AlSiSe3 (space group P-31m)
functional: HSE06+D3
κph(300 K) along a from HSE06 Boltzmann transport calculations: 13.43 W/m-K
HSE06-BTE κl ∥ b at 300 K: 13.43 W/m-K
lattice thermal conductivity along the c axis at 300 K (BTE, HSE06): 2.48 W/m-K
four-phonon scattering rate normalized to the total rate for heat-carrying phonons at 300 K (BTE at the HSE06 level): 3.8 %
κL along the highest-κL direction (BTE, HSE06, 300 K): 13.43 W/m-K
HSE06 BTE mean free path Λ50 at 50% thermal conductivity accumulation at 300 K: 67.2 nm

zirconium dioxide (space group P42/nmc)
functional: HSE06
calculated energy gap: 5.71 eV
experiment: band gap = 5.8 eV (tetragonal)

Cd2 S3 Zn1 (space group Imm2)
functional: HSE06
E_f: -0.83 eV atom⁻¹

Ga1 O10 Sc3 Ti2 (space group P21)
functional: r2SCAN+U
average volume per atom: 10.8 Å^3/atom

As1 B1 Si2 (space group I-42d)
functional: r²SCAN
E_f: -0.09 eV atom⁻¹

VFe4Co (space group P3m1), (10-11) surface
functional: r²SCAN
surface energy γ: 2.75 J/m^2

(114) Ga3 Ge1 Rh1 Y1 surface (space group I4/mmm)
functional: r²SCAN
surface energy γ: 0.77 J/m^2

Lu1 O6 Ru1 Sr2 (space group P21/c)
functional: r2SCAN, with HSE06's ε∞
static k value: 22.4

Cu1 Sn2 Y1 (space group Cmcm)
functional: r²SCAN
hyperbolic bandwidth: 0.00 eV
chroma C*: 2
L* colour parameter: 81
a* value: 1
b* value: 2
smallest eigenvalue of the plasma frequency tensor: 2.75 eV

O6 Sc2 W1 (space group P42/mnm), wavelength: 589
functional: HSE06 with independent particles, at long wavelengths
long-wavelength refractive index (HSE06-IPA): 2.13
static birefringence Δn (HSE06, IPA): 0.082

(100) Ca1 Ir1 Mg4 surface (space group Pmma)
functional: r²SCAN
vacuum work function: 3.18 eV

brizziite (sodium antimonate)
functional: a model fitted to full electron-phonon transport (PBEsol, on bands fitted to HSE06's)
maximum p-type power factor (direction-averaged, from a model fitted to full matrix elements): 3.9 μW/(cm K²)

Be1 Cu2 Si1 Te4 (space group I-4)
functional: r2SCAN+rVV10
E_f: -0.19 eV atom⁻¹

TiTa6Mo5 (space group P4/mmm)
functional: r2SCAN+rVV10, for the best-conducting or the mean polarisation
remark: above a zero of ε1 at 1.78 eV that is too damped to count
first plasmon energy Ep (best-conducting or mean polarisation): 14.81 eV

Ga1 Nb6 Sn1 (space group Pm-3)
functional: r2SCAN+rVV10
average volume per atom: 17.8 Å^3/atom

Pd6 Te1 (space group R-3m)
functional: r²SCAN
intermediate-to-maximum principal plasma frequency ratio: 1
solar absorption efficiency of a flat surface: 35 %
T_vis (daylight, 10 nm thick film): 27 %
LSPR quality factor −ε′/ε″ (λ = 800 nm): 0.41
reflectance R at λ = 800 nm: 66 %
polarization-dependent reflectance difference (800 nm): 0 points

Ca5Ga2Sb6 (space group Pbam)
functional: HSE06
calculated smallest direct band-gap energy Eg,dir: 0.37 eV
experiment: band gap = 0.43 eV (orthorhombic)

Ge1 Sc4 Se3 (space group Pm-3m)
functional: r²SCAN
average volume per atom: 20.5 Å^3/atom

Co2 Cu1 Ni2 (space group P-3m1)
functional: r²SCAN
remark: the magnetic order is undecided
maximum on-site magnetic moment: 1.93 Bohr magnetons
saturation magnetisation μ_0M_s: 0.00 T
absolute value of the spin polarization at EF: 0.00 %
magnetic energy difference ΔE = E_other − EFM (lowest-energy other order): 0.0 meV per magnetic atom

Cu2GeSeS2 (space group Imm2)
functional: HSE06
calculated smallest direct band-gap energy Eg,dir: 0.72 eV
calculated electronic band gap Eg with SOC included: 0.72 eV

Ge4 Sc1 Zr1 (space group Pmmn)
functional: r²SCAN
E_f: -0.61 eV atom⁻¹

Ga3 Hf2 (space group I4/mmm)
functional: G0W0@r2SCAN
hot-electron lifetime at 2 eV (G0W0): 8.9 fs
λ_IMFP of electrons at an energy of 2 eV (G0W0): 5.1 nm
λ_IMFP of electrons at an energy of 5 eV (G0W0): 1.02 nm
G0W0 quasiparticle lifetime of holes 2 eV below the Fermi level: 5.7 fs
inelastic scattering length of holes at 2 eV in the G0W0 approximation: 3.3 nm

Se2 Ta3 Te4 (space group C2/m)
functional: r2SCAN+rVV10, at 300 K with vibrations
mean atomic volume at T = 300 K (r²SCAN, lattice vibrations included): 25.77 Å^3/atom

Fe2 Ga3 Mn1 (space group C2/m)
functional: r²SCAN
E_f: -0.15 eV atom⁻¹

cesium nitrate (space group Pmmn)
functional: r²SCAN
elastic shear modulus: 10 GPa
Young's modulus: 26 GPa

Ag1 Cl6 K2 Rh1 (space group P-3m1)
functional: r2SCAN+rVV10
bulk modulus B: 17 GPa

Bi2 Se7 Sn4 (space group C2/m)
functional: r2SCAN+rVV10
E_f: -0.41 eV atom⁻¹

N3 Sr1 W1 (space group P1)
functional: r²SCAN
bulk modulus B: 114 GPa

(010) Ga8 Ge1 O14 surface (space group Pmc21)
functional: r²SCAN
vacuum work function: 5.80 eV

Co3NiAlGe3 (space group R3)
functional: r²SCAN
mass density: 8.33 g/cc
decomposition energy ΔEd (compound minus competing phases): 65 meV/atom
cohesive energy per atom: 4.45 eV atom⁻¹
DOS at the Fermi level: 0.16 per eV per atom

rhombohedral perovskite BiAlO3
functional: r2SCAN+rVV10
magnetic moment: 0.00 μ_B/atom

Li4RhH4 (space group I4/m), start: r²SCAN
functional: G0W0@r2SCAN
G_0W_0(r²SCAN) QP spectral weight Z at the Fermi energy: 0.65
G0W0 band narrowing at the Fermi level (r2SCAN starting point): -2 %
occupied band width W_occ (G0W0 starting from r²SCAN): 1.09 eV